| formula | symmetry | system | method | remark | result |
|---|---|---|---|---|---|
| gaseous Ru(CO)2(PF3) | - | name: dicarbonyl(trifluorophosphine)ruthenium | PBE0-D3(BJ)//ωB97X-D3(BJ) | not checked against measurements | vertical IE 8.07 eV; adiabatic ionization energy 7.34 eV; vertical electron affinity (VEA) 1.64 eV; EA_ad 2.06 eV; vertical detachment energy of the anion 2.54 eV |
| the reaction Ir(CH2CHCHCH2)* + O* → Ir* + CH2CHCHCH2O* on Ir(211) | - | - | harmonic transition-state theory on rev-vdW-DF2 | this method missed its lab check on barriers; the saddle is only one stage's, and another may be higher; a much lower path may exist; DFT didn't follow the whole path | log₁₀(k1/s⁻¹), forward step, per site with θ = 1 for each adsorbed reactant, T = 200 °C -17.5; log₁₀(k1/s⁻¹), forward step, per site with θ = 1 for each adsorbed reactant, T = 300 °C -12.3; log₁₀(k1/s⁻¹), forward step, per site with θ = 1 for each adsorbed reactant, T = 400 °C -8.6; log10 of the reverse rate constant in s⁻¹ at 300 °C, per site at unit coverages -4.8 |
| a free-standing (001) film of 6 cation layers cut from monoclinic (P21/c) Hf0.5Zr0.5O2 | - | Hf and Zr in alternate planes, with 1 HF taken up on each face per 27 Å² cell | r2SCAN+rVV10 | not checked against measurements | tensile (+) or compressive (−) surface stress along the cell's 5.11 Å axis 0.63 N/m; surface stress σs perpendicular to the 5.11 Å cell vector (negative if compressive) 2.13 N/m; magnitude of the surface stress fxy (x along the 5.11 Å cell edge) 0.99 N/m |
| In-Ga-Zn oxide (amorphous, 1:1:4 metal atomic ratio) | - | Zn atom (bonded to 5 O; to 4 O without the defect; 2.35 Å from the defect) at interstitial H (charge +1; as a hydroxyl; nearest metals Zn at 2.3 Å, Ga at 2.4 Å, Ga at 2.7 Å, Zn at 2.8 Å and Zn at 3.2 Å) | r2SCAN meta-GGA | not checked against measurements; a learned potential made the glass; includes a lasting rearrangement of the glass; without the cell's charged background, about 0.2 eV higher per unit of positive charge; with the core hole its sign may differ | Zn 1s binding energy shift in the initial-state approximation, relative to the Zn mean in the pristine film -0.11 eV; initial-state contribution to the Zn 1s binding energy shift, referenced to the same atom with no defect present -0.05 eV |
| bond-breaking attack by aqueous F⁻ on the Si–O bond of the Sn-silicate model cluster Si(OH)3–OSn(OH)3 | - | plus 3 explicit H2O, etchant conc. 1 M, proceeding associatively | ωB97M-V/SMD//B3LYP-D4 | this method missed its lab check; the metal has fewer neighbors than in many solids, so may react far more easily than its film; the metal may hold too few waters; forms with a further bridge, which can be much lower, were left out | largest free energy barrier at 25 °C measured from the reactants or any preceding minimum 61.1 kJ/mol; log10 of the reaction rate per bond in 1/s from the Eyring equation at 25 °C with 1 M etchant 2.1 |
| the gas-phase reaction Hf(N(CH3)2)4 → Hf(N(CH3)2)3(CH3N) + CH3 | - | - | r2SCAN+rVV10//PBE0-D3(BJ) | not checked against measurements | heat of reaction, ΔH, at 298 K 305.4 kJ/mol |
| wz-Zn0.67Mg0.33O with 6.25% of the O sites vacant and no compensating defects | - | stress-free, Zn32Mg16O45 SQS supercell, one configuration | r2SCAN+rVV10 | this method missed its lab check | in-plane optical dielectric constant (perpendicular to c) 3.96; high-frequency dielectric constant parallel to the c axis 4.06 |
| oxygen atom transfer between CrO2Cl2 and CO to give CrOCl2 and CO2 in the gas phase | - | - | transition-state theory with Eckart tunneling on PBE0-D3(BJ)//ωB97X-D3(BJ) | the same calculation in ωB97M-V missed its lab check on rates; spin-contaminated; needs a change of spin, so may be far slower | log10 of the HPL rate coefficient (cm³ molecule⁻¹ s⁻¹) on the singlet PES at 100 °C -21.7; log10 of the HPL rate coefficient (cm³ molecule⁻¹ s⁻¹) on the singlet PES at 200 °C -19.7; log10 of the HPL rate coefficient (cm³ molecule⁻¹ s⁻¹) on the singlet PES at 300 °C -18.4; log10 of the HPL rate coefficient (cm³ molecule⁻¹ s⁻¹) on the singlet PES at 400 °C -17.5 |
| the reaction Si2H6* → 2 SiH3* on Rh(111) precovered with 6.0 Cl per nm² | - | 1.01 nm² cell | rev-vdW-DF2 | this method missed its lab check on clean surfaces' barriers; a bond is so stretched that an adsorbate may be little more than its pieces; an adsorbed state may be short-lived; the path may rise further; only an estimate, as no saddle converged; further bonds break past the saddle | ETS − E(separately adsorbed products) 3.27 eV |
| layered hexagonal Ga0.75Sc0.25N doped with 16.7 cat% Al, held flat | - | stress-free, Ga28Sc12Al8N48 SQS supercell, one configuration | r2SCAN+rVV10 | - | cell volume normalized per cation site 22.63 Å3; c/a 1.317 |
| O_3≡Ge• center near the Ge(001)/nitrided GeO2 interface | - | 5.1 Å into the amorphous GeO2 from interface 1, total charge 0, reaction: Ge• + H2 → Ge-H + H | HISS | one path at one site in one model; not checked against measurements | formation energy of the initial state from the neutral dangling bond and gas-phase H2 0.09 eV; asymptotic reaction energy (separated reactants to separated products) 0.81 eV |
| shorted FeCAP made of (001)-oriented Pca21 Hf0.5Zr0.5O2 and Mo(110) electrodes | - | 8 cation planes thick, ordered alloy, bcc Mo strained to fit the film, abrupt single-domain model, polarization counted from cubic fluorite, polarized from bottom to top, with one O vacancy between cation planes 5 and 6 from the bottom, on a site that is fourfold in the bulk, one per 79 Å², neutral cell | RPBE on r2SCAN+rVV10 geometries | not checked against measurements | VFE (uncorrected, relative to O2 at 0 K) 5.50 eV |
| [Mg(OH)(H2O)5]⁺ cation in water | - | octahedral structure, 2S + 1 = 1 | B3LYP-D4/C-PCM with no outer waters | - | highest harmonic frequency 3842 1/cm |
| Co | P63/mmc | under a constant hydrostatic tension of 2 GPa, in tension along [2-1-10], other stresses relaxed, stress and strain counted from the hydrostatic state | DFT (PBEsol) | - | volume strain εV in tension at ε = 10% 2.9 % |
| amorphous TiO2 with 4.1 OH/nm² | - | reaction AcOH → OAc* + H* (by O-H scission; AcOH = acetic acid), surface cell area 1.46 nm², p = 10 Pa | transition-state theory on optB88-vdW//r2SCAN+rVV10 | r2SCAN+rVV10 missed its lab check on sticking probabilities; one patch of a glass that a learned potential made; with estimated vibrations | log10 of the rate constant from the adsorbed state in s⁻¹ at 250 °C 10.7 |
| CuAl2 (copper dialuminide) | I4/mcm | vacancy-assisted Na migration, substitutional on the Al site, paired with V_Al | optB86b-vdW on r2SCAN geometries | the same calculation in r2SCAN missed its lab check; an upper bound | diffusion activation energy at constant vacancy concentration 0.39 eV |